Calculated properties

Formula & Case & Theory & Remark & Result \\
\hline
Mn-doped rocksalt ZnO with 33.3% of the cation sites substituted & stress-free, one quasi-random Zn32Mn16O48 cell & DFT-r2SCAN & not checked against measurements & lattice constant a 4.326 Å \\
the gas-phase ligand exchange MoI4 + BCl3 → MoClI3 + BCl2I & - & ωB97M-V//ωB97X-D3(BJ) & not checked against measurements & transition-state enthalpy at 298 K (relative to the separated reactants, triplet path, step 1 of 2) 14.0 kJ/mol \\
P replacing Co at the coincident-site interface formed by Si-terminated CoSi2(111) and Ru(0001) & one solute atom per 0.86 nm², matched at 7:13 surface cells, rotated by 5.2°, Ru strained by 2% and 2% & DFT-PBEsol & the same calculation in r2SCAN missed its lab check; an idealized interface, with no sites tried inside the Ru; the conductor would break within itself first & Rice-Wang change in the work of separation per solute atom (negative if embrittling) (solute on the Ru fracture surface) -1.49 eV \\
bare W(110) & surface W atom (bonded to 10 W, and to In of the adsorbate; level with the adsorbate-free surface's top heavy atom; one of 3 alike) beside the adsorbed product of the step InMe3 → InMe2* + Me*, coverage 0.88 per nm² & RPBE ΔSCF on r2SCAN+rVV10 geometries & its lab check passed, but had no case like this; the product may have lower forms & core-level W 4f7/2 binding energy (from the Fermi level, calibrated to one measured line) 31.16 eV; core-level W 4f7/2 binding-energy shift (relative to the substrate's own line) -0.23 eV \\
β-Si3N4(10-10) terminated by 4.5 NH2 and 4.5 NH per nm², after substitution of 4.5 NH2 per nm² by F & reaction NH2(surface) + 1/2 F2(g) → F(surface) + 1/2 N2(g) + H2(g), 1.32 nm² cell & r2SCAN+rVV10 & not checked against measurements & mean reaction energy (from zero up to this coverage) -2.85 eV \\
gaseous AsH2(CF3) & name: (trifluoromethyl)arsine & binary-encounter-Bethe (BEB) theory on G0W0 levels//ωB97X-D3(BJ) & not checked against measurements & electron-impact ionization rate coefficient (Maxwellian electrons, kT = 2 eV) 1.1e-16 m³/s; electron-impact ionization rate coefficient (Maxwellian electrons, kT = 3 eV) 1.1e-15 m³/s; electron-impact ionization rate coefficient (Maxwellian electrons, kT = 5 eV) 8.3e-15 m³/s; electron-impact ionization rate coefficient (Maxwellian electrons, kT = 10 eV) 5.1e-14 m³/s \\
aqueous [Pd(CH2N5)(OH)(H2O)2] complex & square planar, singlet, ligand bound by 1 ring N; ligand, in any protonation state: 5-aminotetrazolate & ωB97M-V/SMD//B3LYP-D4 with no outer waters & - & intrinsic atomic orbital charge on Pd 0.94 e; intrinsic atomic orbital charge on the 5-aminotetrazolate ligand -0.66 e; intrinsic atomic orbital charge on the hydroxide ligand -0.56 e; mean intrinsic atomic orbital charge per water ligand 0.14 e; intrinsic atomic orbital charge on the most positive H 0.444 e \\
gaseous Cu(nacnac)(C2H4)⁻ & doublet, rearranged, anion of: (N,N'-dimethyl-2,4-pentanediiminato)(ethylene)copper & ωB97X-D3(BJ) & the ion is at best metastable & zero-point energy 6.598 eV \\